Simulation summary

Calculations on Ge-doped polar orthorhombic Hf₀.₇₅Zr₀.₂₅O₂ (Pca2₁) with Ge on 6.25% of cation sites (stress-free, one quasi-random Hf23Zr7Ge2O64 cell) with r2SCAN+rVV10 yield an effective coordination number of Ge of 5.6, a mean bond length of Ge of 1.918 Å, an effective coordination number of Hf of 6.5, a mean bond length of Hf of 2.120 Å, an effective coordination number of Zr of 6.7 and a mean bond length of Zr of 2.139 Å.